First-principles data

- monoclinic BiInCsSb (Pc, no. 7), temperature: 300, doping: 20: a constant relaxation time in r2SCAN Seebeck coefficient with 10²⁰ electrons per cm³ at 300 K from the bands alone -92 μV/K, Seebeck coefficient with 10²⁰ holes per cm³ at 300 K from the bands alone 85 μV/K
- BaAg4TeSe2 (Cmcm), temperature: 300, doping: 20: a constant relaxation time in r2SCAN with spin-orbit coupling Seebeck coefficient with 10²⁰ electrons per cm³ at 300 K from the bands alone -23 μV/K, Seebeck coefficient with 10²⁰ holes per cm³ at 300 K from the bands alone 75 μV/K